Calculated properties

According to LAK, A15 Zr3Au (Pm-3n) has an E_f of -0.29 eV/atom.
At the PBEsol level, AuAg2S2 (#12) shows an E_f of 0.00 eV/atom.
According to MS-B86bl, ordered Cd0.5Zn0.5Se (#33) (remark: doubtful: it includes the strain energy of another functional's geometry) has an E_f of -0.60 eV/atom.
According to r2SCAN, CsKBa2Sb2 (#187) has an E_f of -1.00 eV/atom.
At the SevenNet-0 (machine-learned potential) level, BeAg2GeO4 (#82) shows an E_f of -1.36 eV/atom.
According to SCAN, Co4AgIr (#123) (remark: doubtful: it includes the strain energy of another functional's geometry) has an E_f of 0.14 eV/atom.
According to PBEsol, CaSiSeO6 (P312) has an E_f of -2.08 eV/atom.
According to r2SCAN, Fe4TiSi3 (#123) has an E_f of -0.42 eV/atom.
According to LDA, Ga4AlN2P3 (R3m) has an E_f of -0.49 eV/atom.
At the r2SCAN level, Cu6Hf2ZrAs6 (P-31m) shows an E_f of -0.53 eV/atom.
According to SevenNet-l3i5 (machine-learned potential), Ba2MgZnN (#123) has an E_f of -0.31 eV/atom.
At the PBEsol level, cadmium oxide (#186) shows an E_f of -1.02 eV/atom. In the lab, CdO (NaCl structure, Fm-3m) shows a formation enthalpy of -61 kcal/mol.